Simulation summary

hexagonal K3Cl2Br (space group P-6m2), P-6m2 ordering, 25% unlike pairs; MACE-MPA-0+D3(BJ) (machine-learned potential); energy per atom referenced to the P-6m2-ordered phase with 38% unlike pairs: -0.440 meV/atom